First-principles data

GaPO2S2 (#1), point defect I_S (site 1 of 2), 1/12 substitution; DFT-r2SCAN; M_tot per cell: 1 μB; largest on-site spin moment: 0.132 μB
ZrSn4S10 (#12); rVV10; hole effective mass (harmonic mean over directions): 0.401 m0; modulus of rigidity (Hill average): 20.01 GPa; Young's modulus E in the Hill approximation: 50.68 GPa; Poisson's ratio (Voigt–Reuss–Hill average): 0.266
Fe2CoNi3(010) surface (#65), 5.2 Å thick; r²SCAN+rVV10; electronic density of states near the Fermi level (within about 0.2 eV): 0.869 states/eV per atom; largest on-site spin moment: 3.261 μB
MoPtNi2 (Pnma), Au substituting for Pt, 1 in 8; r²SCAN+SOC; electronic density of states near the Fermi level (within about 0.4 eV): 0.746 states/eV per atom
CrPt6Ni (P4/mmm), neutral Pt vacancy (next to 4 Ni and 8 Pt), 32-atom cell; DFT-PBEsol (remark: doubtful); electronic density of states near the Fermi level (within about 0.4 eV): 1.340 states/eV per atom; spin polarization P close to the Fermi level: 31.56 %; largest on-site spin moment: 2.444 μB
MgBi2 (C2/m); DFT-HSE06 (remark: doubtful: it includes the strain energy of another functional's geometry); E_form: -0.1 eV atom⁻¹
TaTiSi (#127); HSE03; calculated band-gap energy: 0.0 eV
AlIn3Ga6P10 (#1); r²SCAN+D3(BJ) (remark: doubtful); electron effective mass: 0.35 m0
SrMgAgZn (R3m), (11-20) surface, 7.0 Å film; DFT-r2SCAN; mean nearest-neighbour distance: 2.848 angstrom; distance between the top and bottom atomic planes of the slab: 4.781 angstrom; shortest interatomic contact: 2.658 angstrom
RbCa2Cl5 (#71), neutral point defect Cu_i, 32 atoms/cell; DFT-PBEsol; M_tot per cell: 0.998 μB; largest on-site spin moment: 0.109 μB
Sc3As2S (#15); DFT-r2SCAN; mean bond length at the S site for 6-fold coordination: 2.698 angstrom
Mg2Rh(001) surface (#63), 13.4 Å thick; DFT-r2SCAN; WF: 3.5 eV
In2SiS3 (#2); rVV10; calculated widest gap in the density of states around E_F: 1.432 eV; calculated energy separation between the highest filled and lowest empty states: 1.432 eV
Ti2VSn(110) surface (#123), 11.7 Å thick; DFT-PBEsol; surface formation energy: 1.8 J/m2
Mn3Co2Pt3Ni4 (P4mm); vdW-DF (remark: doubtful: it includes the strain energy of another functional's geometry); E_form: -0.1 eV atom⁻¹
Na3TeH (#221), neutral point defect Cu_i, 40-atom supercell, referenced to the pure elements; DFT-PBEsol (remark: doubtful); formation enthalpy: 2.8 eV
LaRhNP (#129); DFT-HSE06; calculated band-gap energy: 0.0 eV
Co4Ni(001) surface (#71), 18.3 Å thick; DFT-r2SCAN (remark: doubtful: it includes the strain energy of another functional's geometry); surface formation energy: 2.7 J/m2
NbRh (#123), point defect Cu_Rh, 1/16 substitution; DFT-HSE06; electronic density of states near the Fermi level (within about 0.4 eV): 0.665 states/eV per atom
BaBi2O6(010) surface (#70), 8.1 Å thick; DFT-r2SCAN; surface formation energy: 0.7 J/m2
GaAl7P8 (#111), point defect Hg_Al (site 2 of 4), 1/14 substitution; DFT (LDA) (remark: doubtful: it includes the strain energy of another functional's geometry); substitutional energy: 2.1 eV
RbVBr3, film, in (10-10) orientation,, with a thickness of about 13 Å; DFT (LDA); largest on-site spin moment: 2.756 μB
double perovskite CaHe2ZrF6(110) surface, 9.0 Å thick; DFT-r2SCAN; calculated E_g (direct): 5.623 eV
MgHgSe2 (#122), neutral point defect V_Mg, 32 atoms/cell; DFT-r2SCAN; average outward displacement of the defect's nearest neighbors: -0.170 angstrom; largest atomic shift in the host crystal: 0.172 angstrom